Computed values

GaCoGe (Pnma)
functional: r2SCAN meta-GGA
heat of formation: 0.0 eV per atom

Ba5Mo4O20As (P-1)
functional: r²SCAN+U
heat of formation: -2.5 eV per atom

MoZn4In7Sn4Sb15Br (P1)
functional: r²SCANh
heat of formation: -0.1 eV per atom

α-SrSiO3
functional: r2SCAN meta-GGA
heat of formation: -3.3 eV per atom
measured: formation enthalpy = -1633.9 kJ/mol (298 K)